{"compound": "amorphous SiO2 with 4.1 OH/nm²", "system": "band of the Si-O stretch of OH bonded to Si (mixed with the bend of OH bonded to Si; motion of the slab's own bonds; the higher in wavenumber of 2 such; one mode per cell) at the reacting site after the step O-H* + SiMe3(OMe) → O-SiMe2(OMe)* + CH4, 1.5 nm² cell", "method": "rev-vdW-DF2", "remark": "such values missed their lab check in r2SCAN+rVV10; one small patch, and a learned potential made the glass; the product may have lower forms", "harmonic frequency [cm^-1]": 976}
{"compound": "alpha-aluminum(III) oxide", "system": "complex of yttrium replacing aluminum and lanthanum replacing aluminum (Y_Al–La_Al), charge -1, spin 1/2, about C1 symmetry, nucleus: O with 2 Al at 1.78 to 1.93 Å, 1 Y at 2.08 Å and 1 La at 2.34 Å, 2.08 Å from the atom with the most spin", "method": "HSE06", "a_iso(¹⁷O) [MHz]": -0.09, "anisotropic ¹⁷O hyperfine coupling constant b (A∥ = a + 2b) [MHz]": -3.39, "electric quadrupole interaction constant eQV_zz/h of O-17 [MHz]": -4.38, "quadrupole asymmetry parameter": 0.30, "Voronoi spin population of the atom [electrons]": 0.065, "local p-channel spin population (PAW-sphere projection) [electrons]": 0.005}
{"compound": "hafnium zirconate (HfZrO4)", "space_group": "Pc, #7", "system": "complex of an oxygen monovacancy and gallium replacing hafnium (V_O–Ga_Hf), on the O site with 2 Hf + 1 Zr neighbours at a mean 2.11 Å, net spin 1 μB at charge +2 and 0 μB at charge +1", "method": "r2SCAN", "remark": "one charge would lose its carrier to a band; the host also self-traps holes; such energies were too low in their lab check", "E_abs for hole photoemission to the valence band from q = +2 (vertical) [eV]": 1.02}
{"compound": "reaction Ru(C2H5)Cp(CO)2* → Ru(C2H5)Cp(CO)* + CO* on Ru(10-15) precovered with 11.8 H per nm²", "system": "1.69 nm² cell", "method": "r²SCAN+rVV10//rev-vdW-DF2", "remark": "the same calculation in rev-vdW-DF2 missed its lab check on clean surfaces' barriers; the saddle has no imaginary mode on a rigid slab", "activation barrier relative to the adsorbed reactant [eV]": 0.18, "Ea,app (from the gas-phase reactant) [eV]": -2.41}
{"compound": "cubic yttrium sesquioxide", "system": "complex of an oxygen monovacancy and zirconium replacing yttrium (V_O–Zr_Y), in its lowest form at each charge", "method": "HSE06", "remark": "the spin is unsure; the supercell may bias an open shell's anisotropy; a doubtful electronic state; not checked against measurements", "(0/-1) charge transition level above the VBM at -1.5% hydrostatic volume change [eV]": 5.356, "(0/-1) charge transition level above the VBM at +1.5% hydrostatic volume change [eV]": 5.256, "ε(0/-1) − E_VBM at -2% (001) biaxial strain, lowest-energy orientation [eV]": 5.340, "ε(0/-1) − E_VBM at +2% (001) biaxial strain, lowest-energy orientation [eV]": 5.178, "thermodynamic transition level (0/-1) relative to the valence band maximum, uniaxial stress along [110] giving -1% strain, energetically preferred orientation [eV]": 5.304, "thermodynamic transition level (0/-1) relative to the valence band maximum, uniaxial stress along [110] giving +1% strain, energetically preferred orientation [eV]": 5.275}
{"compound": "N diffusion in bulk W", "method": "RPBE", "remark": "the same calculation in r2SCAN missed its lab check", "activation energy for diffusion (including any defect formation energy) [eV]": 0.68}
{"compound": "aluminium nitride (AlN)", "system": "complex of hafnium replacing aluminum and boron replacing aluminum (Hf_Al–B_Al), charge +1, atom: B with 4 N at 1.63 to 1.69 Å, part of the defect", "method": "PBEsol ΔSCF on r²SCAN geometries", "remark": "such values missed their lab check, which had only other elements", "B 1s BE shift referenced to the boron-on-aluminum defect with charge 0 [eV]": 0.47}
{"compound": "fluorinated monoclinic HfO2(-111), with 18.3 F per nm²", "system": "surface Hf atom (bonded to 4 F and 4 O; 2.2 Å below the adsorbate-free surface's top heavy atom; one of 2 alike) beside intact adsorbed acetone, coverage 0.76 per nm²", "method": "r²SCAN on r²SCAN+rVV10 geometries", "remark": "the surface is metastable, as it has a lower form; a bond of the surface opens", "Hf Bader charge (ground state) [e]": 2.73, "final-state partial charge on Hf from Bader analysis, including the charge of the core hole [e]": 2.92, "spread of the Hf 4f7/2 initial-state shifts across like atoms (highest minus lowest) [eV]": 0.07}